Computed values

Q: What does DSH give for P incorporated on the O sublattice (site 4 of 8) in ordered Sr0.25Ca0.75HfO3 (Pm) (on 1 of 24 sublattice sites)?
A: The calculated E_gap (HOMO-LUMO) is 2.696 eV, the total spin magnetic moment of the cell is 1 μ_B and the max. atomic spin moment m_s is 0.497 μ_B.

Task: estimate the rev-vdW-DF2 result for Ga incorporated on the Zn sublattice in ordered Cd0.5Zn0.5O (I-42d) (on 1 of 8 sublattice sites).
Answer: calculated E_gap (HOMO-LUMO) 0.000 eV

Task: estimate the HSE06+D3(BJ) result for a neutral vacant Se site (6-fold site) in Sb4Se3 (R-3m) (28 atoms/cell).
Answer: calculated E_gap (HOMO-LUMO) 0.000 eV

Q: What does DFT (PBEsol) give for neutral interstitial Ti in Ti2Pd2InSb (Fdd2) (24 atoms/cell) (remark: doubtful: the moment doesn't fit the electron count, so bands are partly filled on this k-mesh)?
A: The calculated E_gap (HOMO-LUMO) is 0.000 eV.